Within scalar-relativistic MP2, the Mg + La system (two neutral atoms in free space) (lowest-lying state found, measured from the free-atom dissociation limit) (remark: not checked against measurements) is found to have an interatomic potential at 0.25 Å of 7194.0 eV, an interatomic potential at 0.3 Å of 4785.7 eV, an interatomic potential at 0.35 Å of 3289.3 eV, an interatomic potential at 0.4 Å of 2307.6 eV, an interatomic potential at 0.45 Å of 1664.9 eV and an interatomic potential at 0.5 Å of 1238.0 eV.

Within r2SCAN, Cl at the Mo(110)/Ru(0001) coincidence interface (solute replaces Mo, solute–interface distance 1.0 Å, concentration 1 atom per 1.05 nm², surface meshes matched 15:16, azimuthal rotation 24.7°, epitaxial strains in Ru of 3% and 0.9%) (remark: not checked against measurements; an idealized interface, with no sites tried inside the Ru) is found to have a segregation energy relative to a substitutional site in bulk Mo (negative = favorable segregation) of -0.62 eV.